gaseous IrCp(cod), cod: 1,5-cyclooctadiene / ωB97M-V//PBE0-D3(BJ) / ground-state spin multiplicity 1
non-crystalline HfO2 carrying 6.7 OH per nm² of surface, O atom (bonded to C, and to Hf of the surface) of intact adsorbed CF3COOH, surface coverage 0.84 nm⁻² / PBEsol ΔSCF on r²SCAN+rVV10 geometries (remark: its lab check passed, but had no case like this; one small patch, and a learned potential made the glass; at best metastable, as a reacted form is lower; a bond of the surface opens) / core-level O 1s binding energy (from the vacuum level of the adsorbate-free surface, calibrated to one measured line) 535.99 eV / core-level O 1s binding-energy shift (relative to the substrate's own line) 1.48 eV
t-ZrO2 (110) slab in vacuum (P42/nmc, 12 cation layers), Miller indices referred to a 3.6 × 3.6 × 5.2 Å cell, clean surface / one-shot HSE06 on r²SCAN+rVV10 orbitals and geometries (remark: this method missed its lab check; it may have no barrier to the lower form; only metastable; the k-mesh can miss a band edge) / ionisation energy (from the bulk band edge, mean of both faces) 8.77 eV
the reaction SiClOCH(CH3)2* → SiOCH(CH3)2* + Cl* on Si-terminated C49-TiSi2(021) (axes a < c < b) / optB88-vdW//rev-vdW-DF2 (remark: the same calculation in rev-vdW-DF2 missed its lab check; the surface itself rearranges; the barrier may be too low, as DFT didn't follow the whole path) / activation barrier from the adsorbed reactant 0.28 eV